[LDA] bulk Janus 3R-MoSSe: cell volume per atom = 18.4 Å^3/atom
[GW (G0W0@PBE)] Sr2HfPbO6 (space group Amm2): computed E_gap = 2.00 eV
[PBE] SnSiO4 (space group I41/amd): average electron effective mass = 0.28 m₀
[MACE-MPA-0 (machine-learned potential)] PbGe4 (space group I-4m2, no. 119): C44 = 26.70 GPa
[PBEsol] Pb3Si5 (space group Pmm2): lowest optical phonon frequency at Γ (imaginary shown as negative) = 12.96 1/cm
[PBEsol] V2SiN2S2 (space group P-6m2), -0.8% biaxial strain in the (0001) plane: E_strain = 2.450 meV atom⁻¹, average in-plane normal stress (+ tensile, − compressive) = -4.357 GPa
[LDA] Ga4TeSe2S (space group P3m1) (remark: without LO-TO splitting): maximum zone-center phonon frequency (no LO-TO splitting) = 317 1/cm
[HSE06] HgZnSeTe (space group Pmm2, no. 25): computed lowest direct band-gap energy E_dir = 0.676 eV
[EAM (force field)] Co2Cu (space group I4/mcm, no. 140) (remark: without LO-TO splitting): maximum zone-center phonon frequency (no LO-TO splitting) = 392 1/cm
[PBE+U] Bi2RuFeO6 (space group Pmm2, no. 25) (remark: doubtful): net spin moment = 0.35 Bohr magnetons per atom
[PBE] Mg6ZnO7 (space group C2/m, no. 12): average electron effective mass = 0.33 m₀
[r2SCAN] In3Al4P3As4 (space group R3m, no. 160), under uniaxial strain of +0.8% in the [0001] direction: E_strain = 0.614 meV atom⁻¹, uniaxial stress (tension positive) = 1.022 GPa